Calculated properties

We ran DFT (r2SCAN) on PtSi2 (Fm-3m) and found that its mean density of states in a window of roughly ±0.4 eV centred on E$_{F}$ is 0.264 states/eV per atom and its highest Gamma-point phonon wavenumber of the calculated cell is 415.7 1/cm.
When Ba4In3Ga3Si2 (Imm2) is calculated with vdW-DF2, the mean density of states in a window of roughly ±0.4 eV centred on E$_{F}$ is 0.560 states/eV per atom.
When Zr$_{2}$CO (P4mm) is calculated with vdW-DF2, the mean density of states in a window of roughly ±0.4 eV centred on E$_{F}$ is 0.356 states/eV per atom.
When ordered TiAuIn$_{0.5}$Ga$_{1.5}$ (Fmmm) is calculated with hybrid DFT (HSE06), the mean density of states in a window of roughly ±0.4 eV centred on E$_{F}$ is 0.402 states/eV per atom, the G$_{VRH}$ is 48.17 GPa, the Young's modulus (Voigt–Reuss–Hill average) is 127.8 GPa, the highest Gamma-point phonon wavenumber of the calculated cell is 265.5 1/cm, the excess enthalpy over a mechanical mixture of P4/mmm TiAuIn$_{2}$ and P4/mmm TiAuGa$_{2}$ is 29.47 meV per atom and the ν$_{VRH}$ is 0.327.